Simulation summary

With r2SCAN, we obtain for the (021) surface of Y3BO6 (Cmc21) a surface energy of 0.97 J/m2. Calculations on orthorhombic Mo4NiPt3 (011) (Pmmn, no. 59) with r2SCAN yield a surface energy of 2.52 J/m2. With r2SCAN, we obtain for monoclinic Ba3AgTeO6F (101) (P21/m, no. 11) a surface energy of 0.61 J/m2. With r²SCAN+rVV10, we obtain for rhombohedral TeF6 (0001) (R-3, no. 148) a surface energy of 0.10 J/m2. With r²SCAN+rVV10, we obtain for the (001) surface of KBaHgSeSF (Pmmn) a surface energy of 0.23 J/m2. Calculations on the (31-1) surface of Ce2ZrO6 (C2/c) with r2SCAN yield a surface energy of 0.90 J/m2. Calculations on trigonal Sc2WOs3 (01-12) (P-3m1, no. 164) with r2SCAN yield a surface energy of 2.62 J/m2. With r2SCAN, we obtain for orthorhombic Ba6Ti5OS15 (011) (C2221, no. 20) a surface energy of 0.49 J/m2.